Calculated properties

Task: estimate the r²SCAN result for the Σ3 (112)[1-10] symmetric tilt CSL boundary in CsCl-type RuAl with Al substituted by Mn (solute on the Al site 1.4 Å away from the interface plane, boundary area of 0.87 nm² per solute atom) (remark: not checked against measurements; the host has moments that may be an artifact).
Answer: energy of the segregated solute minus that of the solute on a substitutional site in bulk RuAl 0.01 eV